Crystal & Space group & Case & Method & Remark & Magnetic moment [μB per atom] \\
\hline
HfZrVN3 & Imm2 & (010) surface, 8.9 Å film & r2SCAN & - & 0.37 \\
(110)-oriented Ga2Co3Fe surface & P4/mmm, No. 123 & 8.0-Å-thick slab & SCAN+rVV10 & - & 1.12 \\
In3AuCo2Ni4 & Pm, No. 6 & - & HSE06 & - & 0.62 \\
(11-20)-oriented NiCo5Rh surface & R3m, No. 160 & 3.8-Å-thick slab & PBEsol & - & 1.53 \\
FeSr2O3Br & P4/nmm, No. 129 & - & LDA & - & 0.62 \\
(101)-oriented PdCoTi4 surface & P4/mmm, No. 123 & 11.4-Å-thick slab & r2SCAN & - & 0.18 \\
InAl7Pd2Ce & Cm, No. 8 & - & HSE06 & - & 0.09 \\
RuY3Ba & - & (001) film, thickness t ≈ 13 Å (ordered-cell indices), Ca substitution at the outermost Ba sites & PBEsol & - & 0.07 \\
(10-11)-oriented Co5Ge3 surface & P6_3/mcm, No. 193 & 3.7-Å-thick slab & r2SCAN & - & 1.01 \\
(001)-oriented AuPd3Fe surface & C2/c, No. 15 & 6.7-Å-thick slab & PBEsol & - & 0.83 \\
(100)-oriented Mn2CrSrF8 surface & Cmmm, No. 65 & 10.5-Å-thick slab & LDA & not the ground state & 1.17 \\
(110)-oriented CoSrTeO5 surface & C2/c, No. 15 & 10.4-Å-thick slab & PBEsol & - & 0.38 \\